Compound, Symmetry, System, Method, Remark, Result
Mo(110) (clean surface), -, "Cl atom (bonded to 3 Mo of the surface; one of 3 alike) of reacted InCl3 (split into In (on Mo) and 3 × Cl (on Mo)), coverage 0.89 × 10¹⁴ cm⁻²", r2SCAN ΔSCF on r2SCAN+rVV10 geometries, "its lab check passed, but had no case like this; other products may be lower", "core-level Cl 2p3/2 binding energy (from the Fermi level, calibrated to one measured line) 199.35 eV"
Rh on Pd's site in free-standing monolayer PdS2 (pentagonal), -, -, rev-vdW-DF2, such values missed their lab check, transition level above valence band (+1/0) -0.35 eV; transition level below conduction band (+1/0) 1.65 eV; transition level relative to the vacuum level (+1/0) -6.13 eV; transition level above valence band (0/-1) 0.97 eV; transition level below conduction band (0/-1) 0.33 eV; transition level relative to the vacuum level (0/-1) -4.81 eV
InN, P63mc, "Sb_In at the (0001) I2 stacking fault, charge state 0", r2SCAN meta-GGA, not checked against measurements; the reference site may not be converged; the charge may not stay on the guest, "segregation energy (on the site nearest the fault plane, negative if bound) -0.018 eV; segregation energy (on the lowest site near the fault, negative if bound) -0.123 eV; change in the fault energy per 1% of sites (estimated for a dilute random solution) -1.4 mJ/m²"
L12 Al3Sc, Pm-3m, Hf on Sc's site, r2SCAN meta-GGA, not checked against measurements, relaxation volume -2.0 Å³; slope of the formation energy with tensile biaxial strain in the (001) plane 18 meV/%; slope of the formation energy with tensile strain under uniaxial stress along [100] 8 meV/%
[Ru(C2H7NO)2(H2O)2]³⁺(aq), -, "octahedral, doublet, ligand bound by 2 alcohol OH and 2 amine N, protonated at coordinated alcohol O ×2; ligand, in any protonation state: ethanolamine", ωB97M-V/SMD//B3LYP-D4 with no outer waters, -, intrinsic atomic orbital charge on Ru 1.31 e; mean intrinsic atomic orbital charge per ethanolamine ligand 0.61 e; mean intrinsic atomic orbital charge per water ligand 0.24 e; intrinsic atomic orbital charge on the most positive H 0.459 e; spin population on Ru 0.95
Ga dangling bond back-bonded to three N atoms near the interface of Si3N4 on the polar faces of GaN, -, "at a depth of 0.6 Å in GaN, measured from interface 1 between its Ga face (0001) and Si3N4", HSE06 hybrid DFT, one site in one model, "net spin moment (charge state 0) 1 μB; length of the Ga atom's shortest bond, to N (charge state 0) 1.98 Å; intrinsic atomic orbital (IAO) charge of the Ga atom (charge state 0) 0.54 e; largest Hirshfeld spin of one atom, on Ga (charge state 0) 0.47 μB"
β-Si3N4, P63/m, "H on N's site, 2c (on the threefold axis) N site, charge +2", HSE06 hybrid DFT, "its small supercell probably lowers the symmetry; rough, as a distortion around the defect is nearly unstable", on-site force constant of H (softest direction) 2.9 eV/Å²; on-site force constant of H (intermediate direction) 4.5 eV/Å²; on-site force constant of H (stiffest direction) 4.6 eV/Å²
amorphous Al2O3 film surface with an areal OH density of 7.2/nm², -, "reaction [C6H5N]H* + MoO2Br2 → [C6H5N]MoO2Br* + HBr at a full inhibitor layer of aniline (bound by aniline + OH* → C6H6N* + H2O; 4.5 per nm²), less one molecule per cell,, cell footprint 1.11 nm²", r2SCAN+rVV10, one patch of a glass that a learned potential made; the slab has a lower form, Bader charge of the reacting N atom at the transition state -1.47 e; Bader charge of the reacting H atom at the transition state 0.30 e; Bader charge of the reacting Mo atom at the transition state 2.41 e; Bader charge of the reacting Br atom at the transition state -0.42 e
"(2×2)-O/Ru(0001) (0.25 ML, hcp hollow)", -, "surface Ru atom (bonded to 9 Ru, and to 2 C of the adsorbate; 1.0 Å below the adsorbate-free surface's top heavy atom) beside intact adsorbed 1,3-dimethylimidazol-2-ylidene, coverage 0.99 × 10¹⁴ cm⁻²", r2SCAN on r2SCAN+rVV10 geometries, a bond of the surface opens, "Bader charge of Ru (ground state) 0.08 e; Bader charge of Ru (with the core hole, counting its charge) -0.22 e"
free pair of neutral niobium and barium atoms, -, "lowest electronic state found, unrestricted calculation", scalar-relativistic r2SCAN, -, net number of unpaired spins (1.5 Å apart) 3; net number of unpaired spins (1.6 Å apart) 3; net number of unpaired spins (1.8 Å apart) 3; net number of unpaired spins (2 Å apart) 1; net number of unpaired spins (2.2 Å apart) 5
chlorine transfer to the surface (SiH3Cl* → SiH3* + Cl*) on tetragonal MoSi2(112) with Si termination and an initial Si adatom density of 16.9 nm⁻², -, 1.24 nm² of surface per periodic cell, harmonic transition-state theory on RPBE//rev-vdW-DF2, the layer has a lower arrangement that the search missed; the surface itself rearranges; counts from the reactant's rearranged layer, log10 of the reaction probability per collision from the gas (300 °C) -11.7
gaseous ReI, -, name: rhenium monoiodide, PBE0-D3(BJ)//ωB97X-D3(BJ), a ground state's spin is unsure, electronic energy of the quintet relative to the septet 0.36 eV
0.25 ML O(fcc)/Ir(111)-(2×2), -, "Mo atom (bonded to 5 C and O, and to O of the surface) of intact adsorbed Mo(CO)6, coverage 0.98 × 10¹⁴ cm⁻²", r2SCAN+rVV10, "partly dissociated, with a bond stretched by over 18%; at best metastable, as a reacted form is lower; a bond of the surface opens", shortest bond length Mo-C 1.97 Å; longest bond length Mo-C 2.19 Å; bond length Mo-O 2.37 Å; bond length Mo-O (to the surface) 2.20 Å; height above the adsorbate-free surface's top heavy atom 2.9 Å
wurtzite GaN with Sc on 8.33% of the cation sites, -, "(0001) film at -3% biaxial strain, one quasi-random Ga44Sc4N48 cell", r2SCAN meta-GGA, not checked against measurements, lattice constant a 3.116 Å; lattice constant c 5.292 Å
amorphous InGaZnO4 of low density (5.24 g/cm³), -, metal with a share of the trapped electrons at an O vacancy (charge 0), LAK ΔSCF on r2SCAN geometries, not checked against measurements; a learned potential made the glass; some sites aren't minima in HSE06; some sites include a lasting rearrangement of the glass, "core-level Zn 2p binding-energy shift (relative to its element's mean in the defect-free film, highest of 15 sites where that is Zn) 0.72 eV; scatter (1σ) of the core-level Zn 2p binding-energy shift (over 15 sites where that is Zn) 0.37 eV; core-level Zn 2p binding-energy shift (relative to its element's mean in the defect-free film, mean over the 6 sites where it's bonded to 2 O) 0.35 eV; core-level Zn 2p binding-energy shift (relative to its element's mean in the defect-free film, mean over the 8 sites where it's bonded to 3 O) -0.10 eV"
diamond cubic Si, Fd-3m, "hafnium interstitial defect (Hf_i), charge +2, spin 1, about C3v symmetry, nucleus: Si with 4 Si at 2.33 to 2.36 Å, 4.85 Å from the atom with the most spin, mean of 3 alike", DD-PBE0 on HSE06 geometries, the ground state is unsure, net spin on the atom (in its Voronoi cell) 0.013 electrons
free pair of neutral bromine and tellurium atoms, -, "lowest-energy state found, zero impact parameter, as a function of c.m. collision energy", scalar-relativistic ωB97M-V, not checked against measurements, distance of closest approach (at 1000 eV) 0.681 Å; distance of closest approach (at 3000 eV) 0.4786 Å
the gas-phase reaction AuMe3(SMe2) → AuMe3 + Me2S, -, -, a collision-limit estimate on ωB97M(2)//PBE0-D3(BJ), not checked against measurements, log10 of an upper bound on the high-pressure rate constant in s⁻¹ (200 °C) 5.0; log10 of an upper bound on the high-pressure rate constant in s⁻¹ (300 °C) 7.4; log10 of an upper bound on the high-pressure rate constant in s⁻¹ (400 °C) 9.0
Ru-site S at the [1-10] symmetric tilt Σ3 (111) grain boundary in CsCl-type RuAl, -, A = 0.62 nm² per solute, RPBE, not checked against measurements; the fracture surfaces are metastable, Rice-Wang change in the work of separation per solute atom (negative if embrittling) (solute at its most stable site on either fracture surface) -2.64 eV
amorphous In-Ga-Zn oxide (In:Ga:Zn = 2:1:2), -, "Zn atom (with a share of the trapped electrons; neighbours O at 2.02, 2.07 and 2.08 Å; nearest metal Zn at 2.51 Å; 1.6 Å from the defect) at an O vacancy (charge 0; the missing O was bonded to 2 In and 2 Zn; nearest metals Zn at 1.6 Å, Zn at 1.7 Å, In at 1.9 Å, In at 2.6 Å and Ga at 3.4 Å)", r2SCAN meta-GGA, not checked against measurements; a learned potential made the glass; with the core hole its sign may differ, initial-state Zn 1s binding-energy shift (relative to its element's mean in the defect-free film) 0.94 eV; initial-state Zn 1s binding-energy shift (relative to the same atom without the defect) 0.43 eV
indiffusion of atomic boron at the aluminum/nickel-terminated NiAl(110) surface, -, "B coverage 1.4 atoms/nm², from the most stable surface site to the most stable subsurface site up to 2.15 Å deep", RPBE + harmonic transition-state theory on rescaled rev-vdW-DF2 geometries and vibrations, not checked against measurements, log10 of the rate constant in s⁻¹ (200 °C) 4.4; log10 of the rate constant in s⁻¹ (300 °C) 5.9; log10 of the rate constant in s⁻¹ (400 °C) 6.9
SiCl2 adsorbate on (021)-oriented C49 TiSi2 terminated by its Si plane (lattice constants a < c < b), -, -, optB88-vdW//rev-vdW-DF2, the same calculation in rev-vdW-DF2 missed its lab check, "adsorption energy (negative if bound) -2.08 eV; formation energy (against HCl(g), SiH4(g) and H2(g)) -2.33 eV"
splitting of a free WClBr4 molecule into neutral WClBr3 and Br fragments, -, -, PBE0-D3(BJ)//ωB97X-D3(BJ), not checked against measurements, bond dissociation energy at 0 K 2.11 eV
reduced-density amorphous SiO2, -, "one NH3 molecule, at rest in the lowest-energy site of one cell, centered 2.39 Å from the nearest atom of the pristine glass, shortest contact N–Si 1.98 Å", r2SCAN+rVV10, the glass is a bond-switching model, harmonic wavenumber of the guest with the glass held still (highest mode) 3540 cm-1; harmonic wavenumber of the guest with the glass held still (2nd highest mode) 3530 cm-1; harmonic wavenumber of the guest with the glass held still (3rd highest mode) 3430 cm-1; harmonic wavenumber of the guest with the glass held still (4th highest mode) 1640 cm-1; harmonic wavenumber of the guest with the glass held still (5th highest mode) 1630 cm-1; harmonic wavenumber of the guest with the glass held still (6th highest mode) 1330 cm-1
free pair of neutral potassium and indium atoms, -, "lowest electronic state found, unrestricted calculation", scalar-relativistic r2SCAN, -, net number of unpaired spins (2 Å apart) 2; net number of unpaired spins (2.2 Å apart) 2; net number of unpaired spins (2.4 Å apart) 2; net number of unpaired spins (2.6 Å apart) 2; net number of unpaired spins (2.8 Å apart) 2; net number of unpaired spins (3 Å apart) 2
amorphous HfO2 film surface with an areal OH density of 6.7/nm², -, "dimethylbis(methylcyclopentadienyl)hafnium adsorbed on a full inhibitor layer of butanethiol (bound by BuSH + OH* → C4H9S* + H2O; 3.3 per nm²), less one molecule per cell,, cell footprint 1.19 nm²", optB88-vdW//r2SCAN+rVV10, not checked against measurements; one patch of a glass that a learned potential made, molecular adsorption energy (negative if bound) -1.17 eV
amorphous 2:2:1 indium-gallium-zinc oxide, -, "Ga atom (bonded to 4 O; 3.08 Å from the defect) at interstitial H (charge -1; as H on metal; nearest metals Zn at 1.7 Å, Ga at 1.7 Å, Ga at 3.1 Å, Ga at 3.4 Å and Zn at 3.5 Å)", LAK on r2SCAN geometries, such values missed their lab check; a learned potential made the glass; usually not the lowest form at this charge, quadrupole coupling C_Q of ⁷¹Ga 13.0 MHz
H interstitial within a freestanding 2H-MoSe2 monolayer, -, -, r2SCAN+rVV10, not checked against measurements, formation energy when neutral (from H2 gas) 1.27 eV
CH3CHCH2 adsorbed on Si-terminated NiSi2(111), -, -, detailed balance with unit sticking on rev-vdW-DF2, this method missed its lab check on binding energies, log10 of the desorption rate constant in s⁻¹ (200 °C) 7.2; log10 of the desorption rate constant in s⁻¹ (300 °C) 9.0; log10 of the desorption rate constant in s⁻¹ (400 °C) 10.3
bimolecular oxidative-addition reaction between CuCl(g) and HCl(g) producing CuHCl2(g), -, -, ωB97X-D3(BJ), -, Hirshfeld charge on the Cu in the first reactant 0.42 e; Cl-H distance (reacting bond in the second reactant) 1.28 Å; Cl-H Mayer bond order (reacting bond in the second reactant) 0.99; Hirshfeld charge on the Cl in the second reactant -0.13 e
perovskite-type SrHfO3 in which yttrium replaces 1 of the hafnium atoms and fluorine replaces 1 of the oxygen atoms in 8 formula units, -, "most stable configuration found, fully relaxed, P1 symmetry, pseudocubic a ≤ b ≤ c", DFT (PBEsol), not checked against measurements; includes local shifts around the defects, mean polar displacement of Hf along a 0.014 Å; mean polar displacement of Hf along b 0.002 Å; mean polar displacement of Hf along c 0.006 Å; ionic polarization from formal charges 1.3 μC/cm²
amorphous 5:1:6 indium-gallium-zinc oxide, -, "O atom (neighbours Zn at 1.87 Å (which has 4 O), Zn at 1.87 Å (4 O), Zn at 1.93 Å (4 O)), quenched sample no. 3, free of defects", HSE06 ΔSCF on r2SCAN geometries, not checked against measurements; a learned potential made the glass, core-level O 1s binding-energy shift (relative to its element's mean in the defect-free film) -0.71 eV